m-zirconium dioxide, H in an interstitial position, charge +1; r2SCAN; distance from H to O (the nearest O) 0.98 Å; stretching force constant between H and O (the nearest O) 41.5 eV/Å²; distance from H to O (the 2nd nearest O) 1.93 Å; stretching force constant between H and O (the 2nd nearest O) -0.9 eV/Å²; distance from H to O (the 3rd nearest O) 2.29 Å; stretching force constant between H and O (the 3rd nearest O) -0.5 eV/Å²